DFT results

HF adspecies on the Al termination of Ni2Al3(10-11) was studied in detailed balance with unit sticking on optB88-vdW//rev-vdW-DF2 (remark: the same calculation in rev-vdW-DF2 missed its lab check on binding energies), where its lg(k_des/s⁻¹) at T = 200 °C equals 10.6, its lg(k_des/s⁻¹) at T = 300 °C equals 11.3 and its lg(k_des/s⁻¹) at T = 400 °C equals 11.7.
Within detailed balance with unit sticking on r2SCAN+rVV10//rev-vdW-DF2, AlI3 adsorbate on Al/Cu-terminated θ-phase CuAl2(101) (remark: the same calculation in rev-vdW-DF2 missed its lab check on binding energies) is found to have a lg(k_des/s⁻¹) at T = 200 °C of -5.3, a lg(k_des/s⁻¹) at T = 300 °C of -1.5 and a lg(k_des/s⁻¹) at T = 400 °C of 1.1.
Within detailed balance with unit sticking on r2SCAN+rVV10//rev-vdW-DF2, HiPr-amd adsorbed on Al-terminated NiAl(100) (HiPr-amd: N,N'-diisopropylacetamidine) (remark: the same calculation in rev-vdW-DF2 missed its lab check on binding energies) is found to have a lg(k_des/s⁻¹) at T = 200 °C of -10.8, a lg(k_des/s⁻¹) at T = 300 °C of -5.3 and a lg(k_des/s⁻¹) at T = 400 °C of -1.4.